crystal, space group, functional, volume [Å³/atom]
GaAl2P2As, Cm, SevenNet-l3i5 (machine-learned potential), 21.6